First-principles data

r2SCAN on r2SCAN+rVV10 geometries run on hydroxylated m-HfO2(-111) with 2.3 terminal OH, 2.3 bridging OH and 2.3 H2O per nm², surface Hf atom (bonded to 7 O; 2.0 Å below the adsorbate-free surface's top heavy atom) beside reacted HF (split into F (on Hf) and H (on O)), adsorbate coverage of 0.76 per nm² (remark: other products may be lower) finished: atoms-in-molecules (AIM) charge on Hf in the ground state = 2.68 e, final-state Bader charge of Hf, including the core-hole charge = 2.83 e